First-principles data

With LC-ωPBE-D3(BJ)/SMD//B3LYP-D4 with no outer waters, we obtain for the aqueous half-reaction [WO2F2(OH)(H2O)]⁻ + H⁺ + e⁻ ⇌ [WOF2(OH)2]⁻ + H2O (remark: the same calculation in ωB97M-V/SMD missed its lab check; the method's mean absolute error on like measurements is 0.44 V) a standard-state reduction potential referenced to SHE of -0.34 V.
With ωB97M-V/C-PCM//B3LYP-D4 with no outer waters and a literature proton hydration energy, we obtain for the [NiCl(H<sub>2</sub>O)<sub>5</sub>]²⁺/[NiCl(H<sub>2</sub>O)<sub>5</sub>]⁺ couple in aqueous solution (remark: the same calculation in ωB97M-V/SMD missed its lab check; spin-contaminated) a standard-state reduction potential referenced to SHE of 3.67 V.
With ωB97M-V/C-PCM//B3LYP-D4 with no outer waters and a literature proton hydration energy, we obtain for the aqueous half-reaction [Cr(NH3)(H2O)5]³⁺ + e⁻ ⇌ [Cr(NH3)(H2O)5]²⁺ (remark: the same calculation in ωB97M-V/SMD missed its lab check) a standard-state reduction potential referenced to SHE of 0.97 V.
Calculations on the aqueous half-reaction [Ru(NH3)4(H2O)2]⁴⁺ + e⁻ ⇌ [Ru(NH3)4(H2O)2]³⁺ with ωB97M-V/SMD//B3LYP-D4 with no outer waters and a literature proton hydration energy (remark: this method missed its lab check; the method's mean absolute error on like measurements is 0.49 V) yield a standard-state reduction potential referenced to SHE of 2.98 V.